Calculations on an unsupported 6-cation-layer Hf₀.₅Zr₀.₅O₂ (010) slab cleaved from the monoclinic P21/c phase (hafnium planes alternating with zirconium planes, each surface having 2 oxygen atom(s) per 27 Å² cell replaced with 2 fluorine atoms apiece) with r²SCAN+rVV10 (remark: not checked against measurements; the k-mesh can miss a band edge) yield an electron affinity (from the bulk band edge, mean of both faces) of 4.79 eV.
Calculations on a t-HfO₂ (112) slab in vacuum (P42/nmc, 8 cation layers) (indices w.r.t. 3.6×3.6×5.2 Å cell, O swapped for 2 F on both sides, 2× per side per 36 Å²) with one-shot HSE06 on r²SCAN+rVV10 orbitals and geometries (remark: not checked against measurements; it may have no barrier to the lower form; only metastable; the k-mesh can miss a band edge) yield an electron affinity (from the bulk band edge, face with the higher vacuum level) of 3.93 eV and an electron affinity (from the bulk band edge, face with the lower vacuum level) of 3.90 eV.
With one-shot HSE06 on r²SCAN+rVV10 orbitals and geometries, we obtain for an unsupported 5-cation-layer ZrO₂ (1̄11) slab cleaved from the monoclinic P21/c phase (1 O removed per 44 Å² of each surface, with 2 F added in place of each) (remark: not checked against measurements; the k-mesh can miss a band edge) an electron affinity (from the bulk band edge, mean of both faces) of 2.76 eV.
With r²SCAN+rVV10, we obtain for free-standing TiO₂ in the rutile structure (P42/mnm, (101) slab, thickness = 6 cation layers) (2×1 in-plane cell, uptake of 2 NH₃ per face per 50 Å²) (remark: not checked against measurements; sensitive to the arrangement of H; the k-mesh can miss a band edge) an electron affinity (from the bulk band edge, mean of both faces) of 2.42 eV.